Calculated properties

SrCu4Si (space group Cmmm) by RPBE (remark: +0.25 eV and +0.23 eV on other faces) → adsorption energy of atomic nitrogen at the GGA-RPBE level -0.16 eV
BaAgBi (space group P63/mmc) by RPBE → adsorption energy of atomic nitrogen at the GGA-RPBE level 1.87 eV
(100)-oriented Zr5Si2As2 surface (space group No. 64) by RPBE → adsorption energy of atomic nitrogen at the GGA-RPBE level -0.92 eV
(011)-oriented Er7Ni2Te2 surface (space group No. 44) by RPBE → adsorption energy of atomic nitrogen at the GGA-RPBE level -2.06 eV
Ru2Ir (space group No. 63) by RPBE → adsorption energy of atomic nitrogen at the GGA-RPBE level -0.66 eV
(010)-oriented Ca4Ge2O surface (space group No. 11) by RPBE → adsorption energy of atomic nitrogen at the GGA-RPBE level -0.18 eV
(011)-oriented KHg2-type SrAl2 surface by RPBE → adsorption energy of atomic nitrogen at the GGA-RPBE level -0.91 eV
Ni4B3 (space group No. 62) by RPBE → adsorption energy of atomic nitrogen at the GGA-RPBE level -0.92 eV
YSi3 (space group I4/mmm) by RPBE → adsorption energy of atomic nitrogen at the GGA-RPBE level -0.55 eV
(001)-oriented YScZn surface (space group No. 129) by RPBE → adsorption energy of atomic nitrogen at the GGA-RPBE level -2.19 eV
Ni7PdSi8 (space group P-1), (-111) surface by RPBE → adsorption energy of atomic nitrogen at the GGA-RPBE level -0.13 eV
(10-10)-oriented V4AlC3 MAX phase surface (space group No. 194) by RPBE → adsorption energy of atomic nitrogen at the GGA-RPBE level -1.06 eV